Calculated properties

Hf4MoWSi4 (P4/m) was studied in OFR2, where its E_form equals -0.74 eV/atom.
Ca1 Ga1 Ir2 Si1 (P4/nmm) was studied in DFT-PBEsol, where its E_form equals -0.81 eV/atom.
Mo2 Sn3 Te10 (C2/m) was studied in DFT-HSE06 (remark: doubtful: it includes the strain energy of another functional's geometry), where its E_form equals -0.06 eV/atom.
Ca1 In1 O4 Sc1 (Cmc2_1) was studied in r²SCAN+rVV10 (remark: doubtful: it includes the strain energy of another functional's geometry), where its E_form equals -3.02 eV/atom.
Ag3 Te2 (P-42_1m) was studied in DFT-HSE06 (remark: doubtful: it includes the strain energy of another functional's geometry), where its E_form equals -0.08 eV/atom.
Within DFT-HSE06, Ge2 Pd1 Pt5 Si1 (Amm2) (remark: doubtful: it includes the strain energy of another functional's geometry) is found to have an E_form of -0.69 eV/atom.
Ag2 Pd3 S1 (P4_132) was studied in DFT-r2SCAN, where its E_form equals -0.24 eV/atom.
Cd2 S1 Se1 (P3m1) was studied in PET-OMAD-S (machine-learned potential), where its E_form equals -0.59 eV/atom.
Within DFT-r2SCAN, Pd3Bi (Pmma) is found to have an E_form of -0.24 eV/atom.
Within PET-OMat-S (machine-learned potential), Au6In3Sb2 (P21/c) is found to have an E_form of -0.10 eV/atom.
Al1 Mg2 Pd5 (Pbam) was studied in PET-OMat-S (machine-learned potential), where its E_form equals -0.76 eV/atom.
As3 Fe2 Ge7 P5 Si1 (P1) was studied in DFT-PBEsol, where its E_form equals -0.18 eV/atom.